- Y (0001)–α-MoB-structured MoB (112) interface: r2SCAN+rVV10 work of separation 3.65 J/m^2, work of adhesion (limited to the metal's work of cohesion) 2.42 J/m^2, wetting angle 0 deg, separation between the metal and substrate slabs 2.00 Å
- two-layer GeP: r2SCAN+rVV10 (remark: this method failed a lab check: normal stiffness) layer-breathing force constant per unit area (Kz) 29.5 GPa/nm
- tetragonal Zr9S2 (110)/cubic CaF2 (110) stack: r2SCAN+rVV10 with HSE06 band edges (remark: this method failed a lab check: a barrier's change between two metals on one substrate) n-type SBH 2.10 eV, p-type SBH 7.39 eV
- Tl(0001) on Ga-ended Ti2GaC(0001) (211 MAX structure): r2SCAN+rVV10 work of separation 1.23 J/m^2, work of adhesion (limited to the metal's work of cohesion) 0.94 J/m^2, wetting angle 0 deg, separation between the metal and substrate slabs 2.58 Å
- monoclinic Ag2ZnSiS4 (010) on top of hexagonal TlInS2 (0001): r2SCAN+rVV10 work of separation 0.33 J/m^2, closest atomic contact across the interface 2.89 Å, dipole potential step across the interface 1.15 eV
- hexagonal Ti2AlC (0001)/tetragonal FeGa3 (111) stack: r2SCAN+rVV10 with HSE06 band edges (remark: this method failed a lab check: a barrier's change between two metals on one substrate) n-type SBH 0.26 eV, p-type SBH 0.66 eV
- P-3m1 La2O3(0001) on Pn-3m SiC2N4(100): r2SCAN+rVV10 with HSE06 band edges valence band offset (La2O3 relative to SiC2N4) 0.58 eV, conduction band offset (La2O3 relative to SiC2N4) 0.29 eV
- hexagonal MoTe2 (0001) on top of rhombohedral YI3 (0001): r2SCAN+rVV10 work of separation 0.21 J/m^2, closest atomic contact across the interface 3.94 Å, dipole potential step across the interface 0.08 eV